| Crystal | Symmetry | Case | Functional | Remark | Result |
|---|---|---|---|---|---|
| 4H-CSi | - | defect pair of scandium substituting for silicon and chlorine substituting for carbon, 4H polytype, charge -1, spin 1/2, on the hexagonal site of C and the quasi-cubic site of Si, about C1 symmetry, nucleus: Si with 3 C at 1.83 to 1.84 Å, 1 Cl at 2.38 Å and 3 Si at 2.63 to 2.64 Å, with the most spin | HSE06 | the isotropic part lacks core polarization | isotropic ²⁹Si hyperfine coupling a -101 MHz; axial ²⁹Si hyperfine coupling b (A∥ = a + 2b) -44.3 MHz |
| glassy As2Se3 | - | reaction As-Se + NH3 → As-NH2 + H-Se of one molecule with one As-Se bond, reactant state with the molecule at the site, one scissile bond of 2.46 Å picked for a low-energy TS, attacked As centre bearing 3 Se, departing Se bearing 2 As at 91° to the scissile bond | r2SCAN+rVV10 | a learned potential made the glass | distance from the attacked As to the leaving Se 2.44 Å; distance from the attacked As to the molecule's N 4.27 Å; distance from the molecule's N to the transferred H 1.02 Å; distance from the leaving Se to the transferred H 4.28 Å |
| single Zr atom on S-deficient freestanding monolayer 1H-WS2, two neighbouring S atoms removed from the top surface | - | as adsorbed, incident from above | r2SCAN+rVV10 | - | Bader charge of Zr 1.32 e; Hirshfeld moment of Zr 0.00 μB; net spin moment 0.0 μB; shortest Zr-W distance 2.73 Å; shortest Zr-S distance 2.81 Å |
| AlCTi2 | P63/mmc, No. 194 | vacancy-mediated migration of chromium, substituting for Al, as a complex with a vacant Al site | r2SCAN | not checked against measurements; activation energies built on it missed their lab check | migration barrier (within the (001) plane) 0.80 eV; top of the highest hop in which the guest moves (above the lowest guest-vacancy pair) 0.56 eV |